- copper (space group No. 225), pair of Cl atoms, each substituting for Cu,, cell with 108 lattice sites, actual separation 4.85 Å, nominal site separation 4.37 Å, 2 mutual host neighbours: PBEsol on rescaled r²SCAN geometries (remark: the same calculation in r2SCAN missed its lab check on indium's pairs in Cu and Ag; the interaction reaches far, so further shells and periodic images may matter) binding energy E_b (positive values indicate an attractive interaction) -0.064 eV